Simulation summary

According to MACE-MPA-0 (machine-learned potential), RbZnSbI6 (space group No. 149) has an E_f of -0.8 eV/atom.
At the MACE-MPA-0 (machine-learned potential) level, AuPt2Zn (space group I-4m2) shows an E_f of -0.2 eV/atom.
At the PBEsol level, Ag2CdSiSeTe3 (space group No. 8) shows an E_f of -0.2 eV/atom.
According to PBEsol, Ga3Al2AsP4 (space group No. 44) has an E_f of -0.4 eV/atom.